[the study of doping limits (r2SCAN, against HSE06's band edges)] LuB3C3 in P-62m, no. 189: p-type doping limit above the valence-band top = 0.41 eV, n-type doping limit below the conduction-band bottom = -0.93 eV
[the study of doping limits (r2SCAN, against HSE06's band edges)] MgZnO2 in Pna21: p-type doping limit above the valence-band top = 0.20 eV, n-type doping limit below the conduction-band bottom = -1.10 eV
[the study of doping limits (r2SCAN+rVV10, against HSE06's band edges)] Ca2O(O2) in P2/c: p-type doping limit above the valence-band top = -0.33 eV
[the study of doping limits (r2SCAN+rVV10, against HSE06's band edges)] CuAl5S8 in F-43m: p-type doping limit above the valence-band top = 0.31 eV, n-type doping limit below the conduction-band bottom = 0.49 eV, lower doping limit = 0.31 eV